Calculated properties

1. rhombohedral Al<sub>3</sub>O<sub>6</sub>Sc in R3, No. 146: DFT-r2SCAN magnetic moment per atom 0.00 μ_B/atom